Simulation summary

(101) surface of α-cristobalite SiO₂ with 4.9 Q³ silanols/nm², band of the O-H stretch of hydrogen-bonded OH bonded to Si (one mode per cell) at the reacting site before the step Ga-O-H* + HfCl4 → Ga-O-HfCl3* + HCl (earlier: GaMe3 binds at O-H and loses Me as CH4, then H2O replaces the grafted group's Me with OH, releasing CH4 (twice)), in-plane cell area of 1.6 nm² by r²SCAN+rVV10 (remark: such values missed their lab check in r2SCAN+rVV10; rough for a hydrogen-bonded group) => anharmonic wavenumber (Morse estimate) 3324 cm-1